Computed values

Within r2SCAN+rVV10, a free-standing Hf₀.₅Zr₀.₅O₂ slab (parent phase: polar orthorhombic Pca21, orientation: (101), cation layers: 8) (P ∥ c, alternating Hf/Zr planes, 3 H₂O(ads)/37 Å² on each face) (remark: not checked against measurements; includes the effect of the field from its faces' net charge; it may have no barrier to the lower form; only metastable) is found to have an excess stress per surface in the direction of the 5.04 Å cell edge (positive values tensile) of -1.12 N/m and a surface excess stress per side of the slab, at right angles to the 5.04 Å cell axis (negative if compressive) of -0.50 N/m.